DFT-r2SCAN run on Y4Pd3Ge [Pmm2], (001) surface, ending in Y over Ge and, on the other side, ending in Y over Pd, Pd, Y and Y finished: averaged surface energy E_surf = 0.93 J/m2, mean direction-averaged surface stress (tensile positive) = 1.1 N/m
DFT-r2SCAN run on Ti3TaC4 [Pm-3m], (110) surface, ending in half a plane of Ti2C2 over TiTaC2 finished: work function Φ = 3.77 eV